Simulation summary

cubic Ta7Ir (space group Pm-3), neutral tantalum vacancy (V_Ta) (12-fold site), supercell of 32 atoms
functional: HSE
D(E) averaged from about 0.4 eV below to about 0.4 eV above E_F: 0.611 states/eV per atom

orthorhombic LaCoIr (space group Imma)
functional: GGA-PBEsol
D(E) averaged from about 0.4 eV below to about 0.4 eV above E_F: 1.206 states/eV per atom
VRH shear modulus G: 48.51 GPa
polycrystalline Young's modulus (Hill): 132.4 GPa
maximum zone-centre vibrational frequency of the computational cell: 216.9 1/cm
mixing energy relative to LaIr2 and LaCo2 in the Fd-3m structure: -31.62 meV per atom
polycrystalline Poisson's ratio ν (Hill average): 0.364

orthorhombic Sc5Ge2Te2 (space group Cmce), tin incorporated on the germanium sublattice (Sn_Ge), sublattice concentration 1/8
functional: PET-OMat-S (machine-learned potential)
substitution energy: 0.6 eV

trirutile MgTa2O6
functional: HSE
a-axis lattice constant: 4.723 Å
cell length c: 9.185 Å
observed: a = 4.719, c = 9.2 Å (trirutile)

monoclinic NaLa2RuO6 (space group P2_1/c), barium incorporated on the lanthanum sublattice (Ba_La), sublattice concentration 1/8
functional: GGA-PBEsol
remark: not the ground state
net magnetic moment of the simulation cell (spin only): 11 Bohr magnetons
maximum local spin moment: 1.496 Bohr magnetons

trigonal ZrTi2N3 (space group P-3m1), lead incorporated on the zirconium sublattice (Pb_Zr), sublattice concentration 1/8
functional: GGA-PBEsol
D(E) averaged from about 0.4 eV below to about 0.4 eV above E_F: 0.383 states/eV per atom

SnGeBi2Te5 (space group R3m), Cu substituting for Sn, 1 in 4
functional: r2SCAN+rVV10
a-axis lattice constant: 4.293 Å
cell length c: 54.90 Å
mean dopant–neighbour distance over the 3 closest atoms: 2.522 Å
ΔV_atom/V_atom: -1.495 %

tetragonal Mg2Ir5AlB2 (space group P4/mbm), iron incorporated on the iridium sublattice (Fe_Ir) (4-fold site), sublattice concentration 1/20
functional: mBEEF
remark: doubtful: it includes the strain energy of another functional's geometry
substitution energy: 0.6 eV

triclinic Cd3Hg2ZnTe6 (space group P1), neutral tellurium vacancy (V_Te) (site 1 of 6), supercell of 36 atoms
functional: HSE
calculated largest gap near E_F: 1.460 eV
calculated occupied-unoccupied gap: 1.460 eV

LaCuO3 (space group R-3c), Re substituting for Cu, 1 in 8
functional: PET-MAD-S 1.6 (machine-learned potential)
substitution energy: -4.7 eV

tetragonal SrZn2AlSi (space group I4mm)
functional: HSE12s
D(E) averaged from about 0.4 eV below to about 0.4 eV above E_F: 0.200 states/eV per atom

monoclinic Mo2P3As (space group Cm), (010) slab, d_slab = 9.4 Å
functional: r2SCAN+SOC
D(E) averaged from about 0.2 eV below to about 0.2 eV above E_F: 0.644 states/eV per atom

PbC4O4 (space group I41/amd), neutral C vacancy (2-fold site), 36-atom cell
functional: rev-vdW-DF2
net magnetic moment of the simulation cell (spin only): 2 Bohr magnetons
maximum local spin moment: 0.756 Bohr magnetons

Pt4Pd3Al (space group C2/m), Ga substituting for Al, 1 in 4
functional: GGA-PBEsol
D(E) averaged from about 0.4 eV below to about 0.4 eV above E_F: 0.952 states/eV per atom

triclinic Ca4Pd3PtIn2 (space group P1)
functional: GGA-PBEsol
D(E) averaged from about 0.4 eV below to about 0.4 eV above E_F: 0.414 states/eV per atom
VRH shear modulus G: 27.97 GPa
polycrystalline Young's modulus (Hill): 73.78 GPa
maximum zone-centre vibrational frequency of the computational cell: 205.7 1/cm
mixing energy relative to Ca2Pt2In and Ca2Pd2In in the C2/c structure: -1.862 meV per atom
polycrystalline Poisson's ratio ν (Hill average): 0.319

tetragonal Cu4Zn4Al (space group I4/mmm)
functional: GGA-PBEsol
heat of formation: -0.1 eV/atom